Simulation summary

HSE06+D3(BJ) run on a W vacancy near the interface of amorphous HfO2 on monolayer WS2, 3.1 Å into the monolayer WS2 from interface 2, at a site bonded to 6 S (remark: one site in one model; one charge is only metastable; includes a wider rearrangement of the stack; not converged with the cell's size; a broken-symmetry spin state; this method missed its lab check) finished: vertical level above valence band of monolayer WS2 (charge +4 to +3) = -0.03 eV, relaxation energy after the vertical transition (charge +4 to +3) = 0.30 eV, mass-weighted displacement ΔQ between the charge states (+4/+3) = 2.8 amu^½ Å